Simulation summary

crystal, symmetry, case, functional, remark, electron effective mass [m_e]
monoclinic zirconia, -, +0.8% isotropic strain within the (010) plane, DFT (PBEsol), doubtful, 1.70
cesium lead fluoride, Pm-3m, cell parameters taken from CsCaF3, DFT (PBEsol), -, 0.30
KBiHf2O6, Pmm2, -, DFT (PBE), doubtful, 1.29
rhombohedral LaAlO3, R-3c, "+2.25% uniaxial strain along [11-20], other dimensions held", DFT (PBEsol), -, 0.73